| formula | symmetry | system | method | remark | result |
|---|---|---|---|---|---|
| YTaN2O | Pmc21 | - | HSE12+SOC | - | bulk modulus B_0 187 GPa |
| KTe3O6F | R-3 | neutral K vacancy, 44-atom cell, from the pure elements | r2SCAN+D4 | doubtful: it includes the strain energy of another functional's geometry | energy of formation 5.4 eV |
| lacunar spinel Ti4GaS8 | - | Br-on-S substitution (3-fold site), with 12.5% bromine | AM05 | - | density of states within about 0.4 eV of the Fermi energy 0.678 states/eV per atom |
| Nb4AlGeC2 | P-6m2 | (11-20) surface plane, 7.9 Å slab | DFT (r2SCAN) | - | workfunction 3.8 eV |
| AsSe2 | C2/m | 2D slab, number of layers: 2 | vdW-DF2 | - | electron effective mass 0.23 m_0 |
| Fr2MgS2 | Ibam | Te-on-S substitution, site fraction 1/12 | hybrid DFT (HSE06) | - | substitutional energy 0.6 eV |
| B2 TiRu | Pm-3m | Fe substituting for Ru, 1 in 16 | hybrid DFT (HSE06) | - | density of states within about 0.4 eV of the Fermi energy 0.161 states/eV per atom |
| MgZn2N2 | P-3m1 | (11-20) surface plane, 9.9 Å slab | TM | - | electron affinity (EA) 4.0 eV |
| YFe2Ga2C | P4/mmm | - | MGGAC | doubtful: a missing or small moment may come from starting with too little spin, or none | density of states within about 0.4 eV of the Fermi energy 0.432 states/eV per atom |
| TaRh4Al5 | P4/mmm | Ge-on-Al substitution (site 1 of 3), site fraction 1/20 | hybrid DFT (HSE06) | - | substitutional energy 1.9 eV |
| YPd3Al2 | P63/mmc | - | DFT (r2SCAN) | - | density of states within about 0.4 eV of the Fermi energy 0.417 states/eV per atom |
| Ag3GeS4 | Pmn21 | (010) surface, 13.6 Å film | GAM | - | calculated band gap E_g 0.0 eV |
| rock salt MgSe | Fm-3m | vanadium-on-Mg substitution, site fraction 1/16 | SOGGA | - | total spin magnetic moment of the cell 3 μB; maximum spin magnetic moment on a single atom 2.504 μB |
| MgSc4AgZn2 | R-3m | (11-20) surface, 11.9 Å film | MACE-MPA-0 (machine-learned potential) | - | specific surface energy 1.1 J/m² |
| hexagonal BaFeO3 | - | - | DFT (PBEsol) | - | density of states within about 0.4 eV of the Fermi energy 0.258 states/eV per atom; spin polarisation near the Fermi level -55.90 %; maximum spin magnetic moment on a single atom 3.419 μB |
| Co3NiCu3 | Imm2 | - | BEEF-vdW | doubtful: it includes the strain energy of another functional's geometry | formation energy from the elements 0.1 eV atom⁻¹ |
| SrAu4Sn | F-43m | neutral Au on the Sn site, 24-atom supercell, elemental reference states | DFT (r2SCAN) | doubtful | energy of formation -0.1 eV |
| CsVSe2 | C2/c | (0 0 1) surface plane, 10.6 Å slab | DFT (r2SCAN) | - | electron affinity (EA) 3.9 eV |
| Y3AgIn5 | P31m | neutral In on the Y site, supercell of 27 atoms | DFT (r2SCAN) | - | mean outward relaxation of the nearest neighbours around the defect 0.020 Å; maximum host-atom displacement Δr_max 0.273 Å |
| Ti2GaC MAX phase | P63/mmc | Tl-on-Ga substitution, site fraction 1/8 | hybrid DFT (HSE06) | - | density of states within about 0.4 eV of the Fermi energy 0.259 states/eV per atom |
| Ga5Al2As6Sb | Cm | neutral Sb on the As site (site 6 of 6), 42-atom supercell, elemental reference states | r2SCAN+D3(BJ)-ATM+SOC | doubtful: it includes the strain energy of another functional's geometry | energy of formation 0.5 eV |
| In4AsSb3 | C2/m | (0 1 0) surface plane, 6.2 Å slab | DFT (LDA) | doubtful | density of states within about 0.2 eV of the Fermi energy 0.596 states/eV per atom |
| RhSbO4 | P21/c | (0 1 0) surface plane, 4.6 Å slab | r2SCAN+rVV10 | - | specific surface energy 1.6 J/m² |
| Zr2PS2 | R-3m | 2D slab, layer number N = 1 | BEEF-vdW | - | formation energy from the elements -1.5 eV atom⁻¹ |